DFT results

Within PBEsol+SOC, Fe7Al2 (space group P-3m1) (at 6 GPa) is found to have a density of states within about 0.2 eV of the Fermi level of 0.849 states/eV per atom, a largest spin moment on one atom of 2.321 μB and a largest orbital moment on one atom, in size of 0.067 μB. Within r2SCAN meta-GGA, ZnNi₆W (space group P4/mmm) (biaxially strained by +2% in the (001) plane, cell otherwise fixed) is found to have a density of states within about 0.2 eV of the Fermi level of 0.280 states/eV per atom, an energy relative to the unstrained cell of 13.45 meV/atom and a mean in-plane stress, positive in tension of 9.074 GPa. Ru₃LuB (space group Pm3̄m) was studied in GGA-PBEsol, where its density of states within about 0.2 eV of the Fermi level equals 1.407 states/eV per atom, its shear modulus (Hill average) equals 101.7 GPa, its Young's modulus (Hill average) equals 264.3 GPa, its elastic constant C11 equals 413.8 GPa, its elastic constant C12 equals 123.3 GPa and its elastic constant C44 equals 79.80 GPa. Within HSE06 hybrid DFT, LuCd2 (space group P6/mmm) is found to have a density of states within about 0.2 eV of the Fermi level of 0.496 states/eV per atom and a mean Fermi velocity of 7.663 10⁵ m/s. Co₃IrZr₂ (space group R3̄m) was studied in GGA-PBEsol, where its density of states within about 0.2 eV of the Fermi level equals 1.169 states/eV per atom, its shear modulus (Hill average) equals 107.8 GPa, its Young's modulus (Hill average) equals 278.8 GPa, its elastic constant C11 equals 371.1 GPa, its elastic constant C12 equals 152.2 GPa and its elastic constant C13 equals 149.5 GPa. Within GGA-PBEsol, Ga₂CuAg (space group I4̄m2) is found to have a density of states within about 0.2 eV of the Fermi level of 0.345 states/eV per atom, a mean Fermi velocity of 10.17 10⁵ m/s, an elastic constant C11 of 133.0 GPa, an elastic constant C12 of 95.05 GPa, an elastic constant C13 of 79.10 GPa and an elastic constant C33 of 148.0 GPa. ordered ZnSe₀.₅Te₀.₅ (space group R3̄m) (lattice parameters set to Sn₂SeTe values) was studied in r2SCAN meta-GGA, where its density of states within about 0.2 eV of the Fermi level equals 0.960 states/eV per atom. Within r2SCAN meta-GGA, Pt3Rh (space group Pm-3m) (at 4 GPa) is found to have a density of states within about 0.2 eV of the Fermi level of 1.708 states/eV per atom and a mean Fermi velocity of 3.255 10⁵ m/s.